Computed values

| formula | case | theory | remark | silicon 2p binding energy minus its average over the interior of the Si layer [eV] |
|---|---|---|---|---|
| SiO2 on Si(001) under 1.5% biaxial tension | Si atom (bonded to 4 O at 1.60 to 1.63 Å; 5.2 Å into the amorphous SiO2 from the interface) in a stack | HSE06 ΔSCF | atoms' shifts narrowly missed their lab check; one small model of the interface; the frozen core made Si's shifts 12% too large in test molecules; includes this model's interface dipole | 4.35 |